Computed values

WCo5 in Cmmm by r2SCAN meta-GGA -> net magnetic moment 0.93 μB per atom
CaAu2Sn2 in C2/m by r2SCAN meta-GGA -> mean distance from Au to its 6 nearest neighbours 2.810 Å
La2NiCuAs2 in P-6m2 by HSE06 hybrid DFT -> bulk modulus 95 GPa
ordered Mg2.5Cd2.5Y in Pmmm, SL with (m, n) = (1, 1) by r2SCAN meta-GGA -> mean distance from Cd to its 12 nearest neighbours 3.190 Å
Fe4Ti2SiGe in P4/nmm, SL with (m, n) = (2, 2) by r2SCAN meta-GGA -> formation energy -0.42 eV per atom
Nb2AgRuIr2Cu2 in Pmmm, SL with (m, n) = (2, 2) by r2SCAN meta-GGA -> volume 14.7 Å³ per atom
Lu2MnNi2 in Immm by r2SCAN meta-GGA -> net magnetic moment 0.80 μB per atom
KYbSe2 in P63/mmc by HSE06 hybrid DFT -> mean electron effective mass 0.50 electron masses